Calculations on SiH2I2 + N2H4 → SiH2INHNH2 + HI (gas-phase protonolysis) with PW6B95-D3(BJ)//ωB97X-D3(BJ) (remark: the same calculation in ωB97M-V missed its lab check on activation energies; the saddle lies below the separated products) yield a 298 K activation enthalpy for the singlet channel measured from the separated-reactant asymptote of 12.7 kJ/mol. Calculations on the gas-phase reaction Al(CH3CH(CH3)O)(CH3)2 + SiH(NH2)3 → AlH(CH3CH(CH3)O)(CH3) + Si(CH3)(NH2)3 (second reactant: a molecular model of a hydride on nitride; surface modeled: silicon nitride) with PBE0-D3(BJ)//ωB97X-D3(BJ) (remark: not checked against measurements; another of the model's groups binds in the highest saddle, which may lie too low) yield a 298 K activation enthalpy for the singlet channel measured from the separated-reactant asymptote of 27.1 kJ/mol. Calculations on the gas-phase reaction SiCl3OCH(CH2N(CH3)2)(CH3) → CH3N(CH3)CH2C(CH3)O + SiHCl3 with optB88-vdW//PBE0-D3(BJ) (remark: the same calculation in ωB97M-V missed its lab check on main-group barriers) yield a transition-state enthalpy relative to reactants at 298 K, one step of 227.4 kJ/mol. With ωB97M-V//ωB97X-D3(BJ), we obtain for the gas-phase addition Ta((CH3)3CN)(N(CH3)2)3 + NH3 → Ta((CH3)3CNH)(N(CH3)2)3(NH2) (remark: not checked against measurements) a 298 K activation enthalpy for the singlet channel measured from the separated-reactant asymptote of 52.7 kJ/mol.